Calculated properties

[harmonic transition-state theory on optB88-vdW//rev-vdW-DF2] bond scission in adsorbed SiH2CH3 yielding SiHCH3* + H* on the Ni/Si termination of NiSi(010) (Miller indices for b < a < c) (remark: the same calculation in rev-vdW-DF2 missed its lab check on barriers; a bond is so stretched that an adsorbate may be little more than its pieces; the path may not begin at the reactant's pose; no saddle, as the path falls straight to the products): log10 of the rate constant of the forward reaction in s⁻¹ at 200 °C = 12.4, log10 of the rate constant of the forward reaction in s⁻¹ at 300 °C = 12.6, log10 of the rate constant of the forward reaction in s⁻¹ at 400 °C = 12.6
[harmonic transition-state theory on optB88-vdW//rev-vdW-DF2] reaction Rh(hfac)(CO)2* → Rh(CF3C(O)CC(CF3)O)(CO)2* + H* on Rh(211) precovered with 4.5 Si per nm², 1.78 nm² cell, hfac: hexafluoroacetylacetonate (remark: the same calculation in rev-vdW-DF2 missed its lab check on clean surfaces' barriers; may be too fast, as any rise to the separated fragments isn't counted): log10 of the rate constant of the forward reaction in s⁻¹ at 200 °C = 3.8, log10 of the rate constant of the forward reaction in s⁻¹ at 300 °C = 5.4, log10 of the rate constant of the forward reaction in s⁻¹ at 400 °C = 6.5, log10 γ at 300 °C, γ = reaction probability per gas-surface collision = 0.0
[harmonic transition-state theory on rev-vdW-DF2] H2O2(ads) → OOH(ads) + H(ads) on Mo(110) at a CO precoverage of 12.5 nm⁻², surface cell area 1.12 nm² (remark: this method missed its lab check on clean surfaces' barriers; the barrier may be far too high, as the path may not begin at the reactant's lowest pose; only an estimate, as no saddle converged; may be too fast, as any rise to the separated fragments isn't counted; a reactant or product has no intact minimum): log10 of the rate constant of the forward reaction in s⁻¹ at 200 °C = 8.5, log10 of the rate constant of the forward reaction in s⁻¹ at 300 °C = 9.3, log10 of the rate constant of the forward reaction in s⁻¹ at 400 °C = 9.9
[harmonic transition-state theory on optB88-vdW//rev-vdW-DF2] dissociation of adsorbed H2O into adsorbed OH and H on Ir(211) at an EtCp precoverage of 1.6 nm⁻², surface cell area 1.82 nm² (remark: the same calculation in rev-vdW-DF2 missed its lab check on clean surfaces' barriers): log10 of the rate constant of the forward reaction in s⁻¹ at 200 °C = 9.0, log10 of the rate constant of the forward reaction in s⁻¹ at 300 °C = 9.6, log10 of the rate constant of the forward reaction in s⁻¹ at 400 °C = 10.1, log₁₀(k_−1/s⁻¹), reverse step, per site with θ = 1 for each reacting adsorbate, T = 300 °C = 3.1
[harmonic transition-state theory on optB88-vdW//rev-vdW-DF2] dissociation of adsorbed MoOI3 into MoOI2* and I* on Si-terminated Mo5Si3(110) (remark: the same calculation in rev-vdW-DF2 missed its lab check on barriers; the barrier may be too low, as DFT didn't follow the whole path): log10 of the rate constant of the forward reaction in s⁻¹ at 200 °C = 10.1, log10 of the rate constant of the forward reaction in s⁻¹ at 300 °C = 10.5, log10 of the rate constant of the forward reaction in s⁻¹ at 400 °C = 10.8, log₁₀(k_−1/s⁻¹), reverse step, per site with θ = 1 for each reacting adsorbate, T = 300 °C = 2.0
[harmonic transition-state theory on r²SCAN+rVV10//rev-vdW-DF2] dissociation of SiHBr* into SiH* and Br* on the Si-terminated HfSi(210) surface (lattice parameters b < c < a) (remark: the same calculation in rev-vdW-DF2 missed its lab check on barriers): log10 of the rate constant of the forward reaction in s⁻¹ at 200 °C = 12.2, log10 of the rate constant of the forward reaction in s⁻¹ at 300 °C = 12.3, log10 of the rate constant of the forward reaction in s⁻¹ at 400 °C = 12.3, log₁₀(k_−1/s⁻¹), reverse step, per site with θ = 1 for each reacting adsorbate, T = 300 °C = 11.0
[harmonic transition-state theory on rev-vdW-DF2] Si2H6* → SiH3SiH2* + H* step on Si-terminated t-MoSi2(112) at a C6H6 precoverage of 1.8 nm⁻², surface cell area 1.65 nm² (remark: this method missed its lab check on clean surfaces' barriers; DFT didn't follow the whole path): log10 of the rate constant of the forward reaction in s⁻¹ at 200 °C = 8.3, log10 of the rate constant of the forward reaction in s⁻¹ at 300 °C = 8.8, log10 of the rate constant of the forward reaction in s⁻¹ at 400 °C = 9.2, log10 of the reactive sticking probability at 300 °C, assuming no blocking by the layer = -2.1
[harmonic transition-state theory on RPBE//rev-vdW-DF2] the reaction Co(iPr-amd)2* → Co(CH3CH(CH3)NC(CH3)NC(CH3)CH3)(iPr-amd)* + H* on Co/Si-terminated CoSi(100) precovered with 2.6 CH3 per nm², 1.56 nm² cell, iPr-amd: N,N'-diisopropylacetamidinate (remark: a bond is so stretched that an adsorbate may be little more than its pieces; the barrier may be far too high, as the path may not begin at the reactant's lowest pose; may be too fast, as any rise to the separated fragments isn't counted; may be bound too weakly, as this method favours another spin; the reactant is unbound in this method, so this means little): log10 of the rate constant of the forward reaction in s⁻¹ at 200 °C = 7.8, log10 of the rate constant of the forward reaction in s⁻¹ at 300 °C = 8.8, log10 of the rate constant of the forward reaction in s⁻¹ at 400 °C = 9.6
[harmonic transition-state theory on r²SCAN+rVV10//rev-vdW-DF2] the reaction H2O* → OH* + H* on Ru(0001) precovered with 3.1 Me-amd per nm², 1.59 nm² cell, Me-amd: N,N'-dimethylacetamidinate (remark: the same calculation in rev-vdW-DF2 missed its lab check on clean surfaces' barriers): log10 of the rate constant of the forward reaction in s⁻¹ at 200 °C = 9.6, log10 of the rate constant of the forward reaction in s⁻¹ at 300 °C = 10.2, log10 of the rate constant of the forward reaction in s⁻¹ at 400 °C = 10.6, log₁₀(k_−1/s⁻¹), reverse step, per site with θ = 1 for each reacting adsorbate, T = 300 °C = 3.1
[harmonic transition-state theory on RPBE//rev-vdW-DF2] Si2Cl6* → SiCl2SiCl3* + Cl* step on PtSi(011) with Si termination, axes b < a < c, and 17.7 Pt per nm² preadsorbed, surface cell area 1.58 nm² (remark: may be too fast, as any rise to the separated fragments isn't counted; the reactant is unbound in this method, so this means little): log10 of the rate constant of the forward reaction in s⁻¹ at 200 °C = 8.3, log10 of the rate constant of the forward reaction in s⁻¹ at 300 °C = 8.9, log10 of the rate constant of the forward reaction in s⁻¹ at 400 °C = 9.4
[harmonic transition-state theory on optB88-vdW//rev-vdW-DF2] AlH2(acac)* → AlH(acac)* + H* over the Pt(111) slab, acac: acetylacetonate (remark: the same calculation in rev-vdW-DF2 missed its lab check on barriers; the saddle is mainly another motion than the bond's breaking): log10 of the rate constant of the forward reaction in s⁻¹ at 200 °C = 11.6, log10 of the rate constant of the forward reaction in s⁻¹ at 300 °C = 11.7, log10 of the rate constant of the forward reaction in s⁻¹ at 400 °C = 11.8, log10 γ at 300 °C, γ = reaction probability per gas-surface collision = -4.0
[harmonic transition-state theory on rev-vdW-DF2] reaction Al(EtCp)Cl2* → AlCl2* + (EtCp)* on Al/Co-terminated CoAl(110) (remark: this method missed its lab check on barriers; an adsorbate's ring lies on the surface, and has nearly left its metal; the program warned about an electronic state): log10 of the rate constant of the forward reaction in s⁻¹ at 200 °C = 7.2, log10 of the rate constant of the forward reaction in s⁻¹ at 300 °C = 8.3, log10 of the rate constant of the forward reaction in s⁻¹ at 400 °C = 9.1